Computed values

reaction SiOH* → OH* + Si* on Ru/Si-terminated CsCl-type RuSi(110) by r2SCAN+rVV10//rev-vdW-DF2 (remark: not checked against measurements) -> ΔE_rxn (species adsorbed separately) 1.27 eV
a-InGaZnO4, In atom (bonded to 6 O and 1 H; to 6 O without the defect; 1.93 Å from the defect) at interstitial H (charge -1; as H on metal; nearest metals Zn at 1.7 Å, In at 1.9 Å, Zn at 2.4 Å, In at 3.1 Å and Ga at 3.5 Å) by LAK on r2SCAN geometries (remark: such values missed their lab check, which had only other elements; a learned potential made the glass; usually not the lowest form at this charge) -> ¹¹⁵In nuclear quadrupole coupling constant (C_Q) 158 MHz